Formula, Symmetry, System, Theory, μe in the photodiode [cm²/(V s)], Photodiode hole mobility μh [cm²/(V s)]
cadmium beryllium telluride Cd4BeTe5, "I-4, #82", "wavelength: 450, thickness: 1000, diameter: 30, bias: 2, gap: HSE06, bands: semilocal", AMSET (on r²SCAN's bands), 459.3, 54.8